crystal & system & method & remark & result \\
\hline
CaTiO3 perovskite with 1 W on Ti sites and 1 calcium vacancy per 8 f.u. & lowest-energy config. found, stress = 0, SG P1, pseudocubic a ≤ b ≤ c & PBEsol on r²SCAN+rVV10 geometries & not checked against measurements & mean Born effective charge of W along a 8.61 e; mean Born effective charge of W along b 8.38 e; mean Born effective charge of W along c 8.41 e; mean Born effective charge of O along a -3.10 e; mean Born effective charge of O along b -3.03 e; mean Born effective charge of O along c -3.08 e \\
perovskite BaZrO3 with 1 Mg for Zr and 1 W for Zr in 8 formula units & lowest arrangement found, stress-free, space group C2/m, pseudocubic axes a ≤ b ≤ c & PBEsol on r²SCAN+rVV10 geometries & not checked against measurements; its symmetry isn't settled & mean Born effective charge of W along a 8.23 e; mean Born effective charge of W along b 8.23 e; mean Born effective charge of W along c 6.54 e; mean Born effective charge of Mg along a 2.51 e; mean Born effective charge of Mg along b 2.51 e; mean Born effective charge of Mg along c 2.73 e \\